First-principles data

According to r2SCAN+rVV10, a surface O atom (bonded to H and 2 La, and to Al of the adsorbate; donating an H bond to O; 0.1 Å above the adsorbate-free surface's top heavy atom) beside the adsorbed product of the step O-AlMe2* + H2O → O-AlMe(OH)* + CH4 (earlier: AlMe3 monomer binds at O-H and loses Me as CH4) on hydroxylated hexagonal La2O3(0001), with 10.0 OH per nm² (coverage 0.83 per nm²) (remark: one of several forms of this termination; the surface is metastable, as it has a lower form; the product may have lower forms) has a bond length O-H of 0.98 Å, a shortest bond length O-La of 2.59 Å, a longest bond length O-La of 2.82 Å, a bond length O-Al (to the adsorbate) of 1.80 Å and a hydrogen-bond length from H to its acceptor (donated to O) of 1.87 Å. At the r2SCAN+rVV10 level, an O atom (in AlHO; bonded to H and Al) of the adsorbed product of the step (O)2AlCl* + H2O → (O)2Al(OH)* + HCl (earlier: AlCl3 monomer binds at O-H and loses Cl as HCl, then the grafted group loses Cl as HCl to another O-H) on hydroxylated α-Al2O3(0001), with 15.3 bridging OH per nm² (coverage 0.73 per nm²) (remark: the product may have lower forms) shows a bond length O-H of 0.96 Å, a bond length O-Al of 1.72 Å and a height above the adsorbate-free surface's top heavy atom of 2.4 Å. At the r2SCAN+rVV10 level, a surface O atom (bonded to H and Ga, and to Ti of the adsorbate; 0.4 Å below the adsorbate-free surface's top heavy atom; one of 2 alike) beside the adsorbed product of the step O-H* + TiCl4 → O-TiCl3* + HCl on hydroxylated β-Ga2O3(010) surface with 5.8 terminal and 5.8 bridging OH groups per nm² (coverage 0.73 per nm²) (remark: the product may have lower forms) shows a bond length O-H of 0.96 Å, a bond length O-Ga of 1.94 Å and a bond length O-Ti (to the adsorbate) of 2.07 Å. According to r2SCAN+rVV10, an O atom (in OH; bonded to H, and to 2 Pd of the surface; donating an H bond to O) of reacted H2O2 (split into 2 × OH (on Pd)) on adsorbate-free Pd(111) (coverage 0.95 per nm²) (remark: other products may be lower) has a bond length O-H of 1.01 Å, a bond length O-Pd (to the surface) of 2.07 Å, a hydrogen-bond length from H to its acceptor (donated to O) of 1.63 Å and a height above the adsorbate-free surface's top heavy atom of 1.5 Å. At the r2SCAN+rVV10 level, a surface O atom (bonded to H and Zn; accepting an H bond from O; 0.6 Å above the adsorbate-free surface's top heavy atom) beside the adsorbed product of the step O-SnMe3* + H2O → O-SnMe2(OH)* + CH4 (earlier: SnMe4 binds at O-H and loses Me as CH4) on hydroxylated wurtzite ZnO(0001) surface with 5.6 OH per nm² in bridge sites (coverage 0.92 per nm²) (remark: the slab has an unscreened polarization field; the product may have lower forms) shows a bond length O-H of 0.96 Å, a bond length O-Zn of 1.95 Å and a hydrogen-bond length from H to its acceptor (accepted from O) of 1.53 Å. At the r2SCAN+rVV10 level, a surface O atom (bonded to H and Al; accepting an H bond from N, donating an H bond to O; level with the adsorbate-free surface's top heavy atom) beside reacted NH3 (turned into NH4 (with H from the slab, with no bond to the surface)) on AlN(0001), with OH on three in four of the top Al atoms and H2O on the rest (coverage 1.00 per nm²) (remark: the slab has an unscreened polarization field; the surface is metastable, as it has a lower form; other products may be lower) shows a bond length O-H of 0.98 Å, a bond length O-Al of 1.75 Å, a hydrogen-bond length from H to its acceptor (donated to O) of 1.81 Å and a hydrogen-bond length from H to its acceptor (accepted from N) of 1.51 Å. According to r2SCAN+rVV10, an O atom (in H2O; bonded to 2 H, and to Al of the surface) of reacted H2O2 (split into H2O (on Al) and O (on Al)) on adsorbate-free Al(111) (coverage 0.91 per nm²) (remark: other products may be lower) has a bond length O-H of 0.97 Å, a bond length O-Al (to the surface) of 2.04 Å and a height above the adsorbate-free surface's top heavy atom of 2.5 Å. At the r2SCAN+rVV10 level, a surface O atom (bonded to H and Zr, and to Al of the adsorbate; 0.4 Å above the adsorbate-free surface's top heavy atom) beside intact adsorbed AlMe2(OiPr) on hydroxylated (-111) face of monoclinic-phase ZrO2 bearing 4.5 bridging OH groups per square nanometer (coverage 0.75 per nm²) (remark: a bond of the surface opens) shows a bond length O-H of 0.96 Å, a bond length O-Zr of 2.19 Å and a bond length O-Al (to the adsorbate) of 1.84 Å. At the r2SCAN+rVV10 level, a surface O atom (bonded to H and Si, and to Ga of the adsorbate; donating an H bond to N; level with the adsorbate-free surface's top heavy atom) beside intact adsorbed GaEt3 on OH- and NH-covered beta-phase Si3N4(0001) (6.0 and 6.0 per nm², respectively) (coverage 0.67 per nm²) (remark: the surface is metastable, as it has a lower form) shows a bond length O-H of 0.99 Å, a bond length O-Si of 1.65 Å, a bond length O-Ga (to the adsorbate) of 2.28 Å and a hydrogen-bond length from H to its acceptor (donated to N) of 1.82 Å. According to r2SCAN+rVV10, a surface O atom (bonded to H and Ti, and to Ti of the adsorbate; 0.4 Å above the adsorbate-free surface's top heavy atom) beside the adsorbed product of the step O-Ti(OMe)3* + H2O → O-Ti(OH)(OMe)2* + MeOH (earlier: Ti(OMe)4 monomer binds at O-H and loses OMe as MeOH) on surface-hydroxylated anatase TiO2(001) (4.7 OH_t/nm²) (coverage 0.78 per nm²) (remark: the real surface's full reconstruction is left out; the product may have lower forms) has a bond length O-H of 0.96 Å, a bond length O-Ti of 1.97 Å and a bond length O-Ti (to the adsorbate) of 1.99 Å. According to r2SCAN+rVV10, a surface O atom (bonded to H and 2 Hf; level with the adsorbate-free surface's top heavy atom) beside reacted hexafluoroacetylacetone (enol) (split into C5HF6O2 (on Hf and O) and H (on O)) on clean monoclinic HfO2(001) slab (coverage 0.95 per nm²) (remark: the surface is metastable, as it has a lower form; other products may be lower) has a bond length O-H of 0.97 Å, a shortest bond length O-Hf of 2.07 Å and a longest bond length O-Hf of 2.25 Å. At the r2SCAN+rVV10 level, an O atom (bonded to H and C, and to Ta of the surface) of intact adsorbed MeOH on amorphous Ta2O5 with a surface OH density of 4.7 nm⁻² (coverage 0.79 per nm²) (remark: one small patch, and a learned potential made the glass; the surface is metastable, as it has a lower form) shows a bond length O-H of 0.96 Å, a bond length O-C of 1.45 Å, a bond length O-Ta (to the surface) of 2.32 Å and a height above the adsorbate-free surface's top heavy atom of -1.8 Å.